First-principles data

Task: estimate the r²SCAN+rVV10 with HSE06 band edges result for the C2/c lanthanum niobate (110)/P4/nmm Ba2OTe(001) interface.
Answer: valence band offset of LaNbO4 with respect to Ba2OTe -2.23 eV and conduction band offset of LaNbO4 with respect to Ba2OTe 0.617 eV

Task: estimate the r²SCAN+rVV10 with HSE06 band edges result for the Pnma lanthanum scandate (100)/F-43m cadmium telluride (110) interface.
Answer: valence band offset of LaScO3 with respect to CdTe -2.45 eV and conduction band offset of LaScO3 with respect to CdTe 2.10 eV

Q: What does r²SCAN+rVV10 with HSE06 band edges give for the Pnma SrGd2O4(001)/R-3m silver indium oxide (01-12) interface (remark: 4f levels left out)?
A: The valence band offset of SrGd2O4 with respect to AgInO2 is -0.676 eV and the conduction band offset of SrGd2O4 with respect to AgInO2 is 2.79 eV.

Task: estimate the r²SCAN+rVV10 with HSE06 band edges result for Fm-3m BaO(100) on Pm-3m LaAlO3(100).
Answer: valence band offset of BaO with respect to LaAlO3 0.725 eV and conduction band offset of BaO with respect to LaAlO3 -0.917 eV

Q: What does r²SCAN+rVV10 with HSE06 band edges give for the F-43m zinc telluride (110)/R-3m RbTmS2(10-14) interface (remark: 4f levels left out)?
A: The valence band offset of ZnTe with respect to RbTmS2 is 0.989 eV and the conduction band offset of ZnTe with respect to RbTmS2 is -0.160 eV.

Task: estimate the r²SCAN+rVV10 with HSE06 band edges result for the Pm-3m cesium lead bromide (110)/I-43d bismuth germanate (110) interface.
Answer: valence band offset of CsPbBr3 with respect to Bi4Ge3O12 2.18 eV and conduction band offset of CsPbBr3 with respect to Bi4Ge3O12 -1.38 eV

Q: What does r²SCAN+rVV10 with HSE06 band edges give for the I-42m Cu2CdGeTe4(001)/F-43m indium phosphide (110) interface?
A: The valence band offset of Cu2CdGeTe4 with respect to InP is 0.803 eV and the conduction band offset of Cu2CdGeTe4 with respect to InP is -0.0536 eV.

Q: What does r²SCAN+rVV10 with HSE06 band edges give for P-3m1 SrMg2As2(0001) on Pmn21 Cu2CdSiSe4(010), fit 2?
A: The valence band offset of SrMg2As2 with respect to Cu2CdSiSe4 is 0.692 eV and the conduction band offset of SrMg2As2 with respect to Cu2CdSiSe4 is 0.976 eV.

Q: What does r²SCAN+rVV10 with HSE06 band edges give for the P6_3mc aluminum nitride (11-20)/P6_3/mmc barium nickelate (10-10) interface?
A: The valence band offset of AlN with respect to BaNiO3 is 1.09 eV and the conduction band offset of AlN with respect to BaNiO3 is 3.54 eV.

Q: What does r²SCAN+rVV10 with HSE06 band edges give for F-43m AlSb(110) on Cmc21 Mg2PN3(100)?
A: The valence band offset of AlSb with respect to Mg2PN3 is 1.85 eV and the conduction band offset of AlSb with respect to Mg2PN3 is -1.75 eV.

Q: What does r²SCAN+rVV10 with HSE06 band edges give for the Cmc2_1 potassium triselenide (010)/I4_1/a barium molybdate (112) interface?
A: The valence band offset of K2Se3 with respect to BaMoO4 is 3.09 eV and the conduction band offset of K2Se3 with respect to BaMoO4 is -0.949 eV.

Q: What does r²SCAN+rVV10 with HSE06 band edges give for I4/mmm Ba3In2O6(001) on Fm-3m CsF(100)?
A: The valence band offset of Ba3In2O6 with respect to CsF is 2.73 eV and the conduction band offset of Ba3In2O6 with respect to CsF is -2.50 eV.

Task: estimate the r²SCAN+rVV10 with HSE06 band edges result for the Fm-3m calcium telluride (100)/P-3m1 CaMg2Bi2(01-11) interface, lattice match 4.
Answer: valence band offset of CaTe with respect to CaMg2Bi2 -0.182 eV and conduction band offset of CaTe with respect to CaMg2Bi2 1.27 eV

Q: What does r²SCAN+rVV10 with HSE06 band edges give for the P-3m1 SrZn2P2(10-11)/Pm-3m barium stannate (100) interface?
A: The valence band offset of SrZn2P2 with respect to BaSnO3 is 2.76 eV and the conduction band offset of SrZn2P2 with respect to BaSnO3 is 1.62 eV.

Q: What does r²SCAN+rVV10 with HSE06 band edges give for the P4_12_12 tellurium dioxide (101)/F-43m ErAuSn(100) interface (remark: 4f levels left out)?
A: The valence band offset of TeO2 with respect to ErAuSn is -3.34 eV and the conduction band offset of TeO2 with respect to ErAuSn is 0.759 eV.

Q: What does r²SCAN+rVV10 with HSE06 band edges give for the F-43m SiGe(110)/Fd-3m germanium(100) interface, lattice match 3?
A: The valence band offset of SiGe with respect to Ge is -0.442 eV and the conduction band offset of SiGe with respect to Ge is -0.105 eV.

Task: estimate the r²SCAN+rVV10 with HSE06 band edges result for the Imma silicon triboride (100)/Fm-3m lead telluride (100) interface.
Answer: valence band offset of SiB3 with respect to PbTe -1.10 eV and conduction band offset of SiB3 with respect to PbTe 0.706 eV

Q: What does r²SCAN+rVV10 with HSE06 band edges give for P-3m1 SrZn2P2(0001) on Fm-3m CaO(100)?
A: The valence band offset of SrZn2P2 with respect to CaO is 2.36 eV and the conduction band offset of SrZn2P2 with respect to CaO is -1.51 eV.

Task: estimate the r²SCAN+rVV10 with HSE06 band edges result for the Pm-3m potassium tantalate (100)/Fd-3m silicon(110) interface, lattice match 2.
Answer: valence band offset of KTaO3 with respect to Si -2.87 eV and conduction band offset of KTaO3 with respect to Si -0.553 eV

Task: estimate the r²SCAN+rVV10 with HSE06 band edges result for I41/amd LuPO4(110) on C2/m Ga2O3(100).
Answer: valence band offset of LuPO4 with respect to Ga2O3 -1.00 eV and conduction band offset of LuPO4 with respect to Ga2O3 3.12 eV

Task: estimate the r²SCAN+rVV10 with HSE06 band edges result for the P-4m2 AlInP2(112) [zincblende (110)]/Pm-3m barium stannate (110) interface, lattice match 3.
Answer: valence band offset of AlInP2 with respect to BaSnO3 2.83 eV and conduction band offset of AlInP2 with respect to BaSnO3 2.43 eV

Task: estimate the r²SCAN+rVV10 with HSE06 band edges result for the P-3m1 magnesium iodide (0001)/C2/m gallium oxide (100) interface.
Answer: valence band offset of MgI2 with respect to Ga2O3 1.25 eV and conduction band offset of MgI2 with respect to Ga2O3 1.22 eV

Task: estimate the r²SCAN+rVV10 with HSE06 band edges result for the Pm-3m thallium chloride (110)/Fm-3m neodymium nitride (100) interface, lattice match 2 (remark: 4f levels left out).
Answer: valence band offset of TlCl with respect to NdN -1.47 eV and conduction band offset of TlCl with respect to NdN 0.296 eV

Q: What does r²SCAN+rVV10 with HSE06 band edges give for the Fd-3m germanium(110)/Pm-3m barium stannate (100) interface, lattice match 4?
A: The valence band offset of Ge with respect to BaSnO3 is 2.98 eV and the conduction band offset of Ge with respect to BaSnO3 is 1.07 eV.

Q: What does r²SCAN+rVV10 with HSE06 band edges give for Fm-3m HfO2(110) on Fddd InOF(101)?
A: The valence band offset of HfO2 with respect to InOF is 0.988 eV and the conduction band offset of HfO2 with respect to InOF is 3.28 eV.

Task: estimate the r²SCAN+rVV10 with HSE06 band edges result for the P-3m1 platinum disulfide (0001)/R-3 barium hexafluorostannate (11-20) interface.
Answer: valence band offset of PtS2 with respect to BaSnF6 5.08 eV and conduction band offset of PtS2 with respect to BaSnF6 -1.48 eV

Q: What does r²SCAN+rVV10 with HSE06 band edges give for the Fm-3m tin telluride (110)/P2/c magnesium tungstate (010) interface?
A: The valence band offset of SnTe with respect to MgWO4 is 3.48 eV and the conduction band offset of SnTe with respect to MgWO4 is -1.08 eV.

Q: What does r²SCAN+rVV10 with HSE06 band edges give for P-31m CaSb2O6(11-20) on P2/c MgWO4(010)?
A: The valence band offset of CaSb2O6 with respect to MgWO4 is -0.385 eV and the conduction band offset of CaSb2O6 with respect to MgWO4 is -0.395 eV.

Task: estimate the r²SCAN+rVV10 with HSE06 band edges result for C2/m MnPS3(001) on I4/mcm KN3(100).
Answer: valence band offset of MnPS3 with respect to KN3 -0.540 eV and conduction band offset of MnPS3 with respect to KN3 -3.07 eV

Q: What does r²SCAN+rVV10 with HSE06 band edges give for the Pnma calcium titanate (001)/F-43m gallium phosphide (110) interface?
A: The valence band offset of CaTiO3 with respect to GaP is -3.41 eV and the conduction band offset of CaTiO3 with respect to GaP is -1.70 eV.

Task: estimate the r²SCAN+rVV10 with HSE06 band edges result for the Pn-3m cuprous oxide (110)/F-43m boron arsenide (110) interface.
Answer: valence band offset of Cu2O with respect to BAs -0.359 eV and conduction band offset of Cu2O with respect to BAs -0.161 eV

Q: What does r²SCAN+rVV10 with HSE06 band edges give for the F-43m YNiSb(110)/Fm-3m hafnium oxide (110) interface?
A: The valence band offset of YNiSb with respect to HfO2 is 4.11 eV and the conduction band offset of YNiSb with respect to HfO2 is -0.919 eV.